Calculated properties

Zr3IrAu2Al3 intermetallic (space group P-62m) | r²SCAN | imaginary part of the interband dielectric function at 0.5 eV 38 | imaginary part of the interband dielectric function at 0.75 eV 35 | imaginary part of the interband dielectric function at 1 eV 33 | imaginary part of the interband dielectric function at 1.25 eV 24 | imaginary part of the interband dielectric function at 1.5 eV 27 | imaginary part of the interband dielectric function at 2 eV 21